Simulation summary

amorphous SiO2 with 4.1×10¹⁴ OH/cm², reaction [C4H7O2]* + HfCl4 → Cl* + [C4H7O2]HfCl3 at a full inhibitor layer of butanoic acid (bound by nPrCOOH + OH* → C4H7O2* + H2O; 3.4 per nm²), 1.45 nm² cell, gas at 10 Pa by transition-state theory on HSE06-D3(BJ)//r²SCAN+rVV10 (remark: not checked against measurements; one patch of a glass that a learned potential made; the separated products may be too high; the slab has a lower form; with estimated vibrations) -> Arrhenius activation energy for desorption of the gaseous product at 250 °C 1.66 eV, log10 k in s⁻¹ for the product desorption step at 250 °C 4.0